First-principles data

Calculations on HgZnSTe (P2) with r2SCAN+D3(BJ) yield a unit-cell parameter a of 7.257 Å, a unit-cell edge length b of 4.209 Å, a unit-cell parameter c of 9.554 Å and an angle β between the conventional lattice vectors a and c of 91.62 °.
With DFT (PBEsol), we obtain for a Ru atom occupying a Mo lattice site in scheelite-type barium molybdate(VI) (sublattice concentration 1/8) a total spin magnetic moment of the cell of 2 μB and a largest atomic spin magnetic moment of 0.861 μB.
With DFT (r2SCAN), we obtain for a neutral Mg-on-As antisite in MgPd2As (Pnma) (32-atom cell) an average outward breathing displacement of the defect's nearest neighbours of 0.067 Å and a largest displacement of a host atom of 0.272 Å.
With DFT (PBEsol), we obtain for a neutral C vacancy in Ti5CN4 (I4/mmm) (50-atom cell, from the pure elements) a formation enthalpy of 0.81 eV.
With DFT (r2SCAN), we obtain for an Ir atom occupying a Fe lattice site (3-fold site) in Fe$_2$SnBiO$_6$ (R3) (sublattice concentration 1/8) (remark: not the ground state) a mean density of states in a window of roughly ±0.4 eV centred on E$_F$ of 0.259 states/eV per atom, a DOS spin polarization near E$_F$ of -99.65 %, a total spin magnetic moment of the cell of 31 μB and a largest atomic spin magnetic moment of 3.870 μB.
Calculations on a Re atom occupying a Mn lattice site in MnFeCo$_2$Ni$_4$ (C2/m) (sublattice concentration 1/4) with BEEF-vdW (remark: doubtful: it includes the strain energy of another functional's geometry) yield a substitution energy of 0.48 eV.
With DFT (r2SCAN), we obtain for a (10-10) film of Pt$_3$GeBi$_5$ (roughly 11 angstroms thick, using the ordered phase's crystallographic axes) a work function Φ of 4.27 eV.
Calculations on a (11-20) film of Pt$_2$Al$_3$ (roughly 8 Å in thickness, outermost Al sites occupied by Ga) with DFT (r2SCAN) yield a work function Φ of 4.83 eV.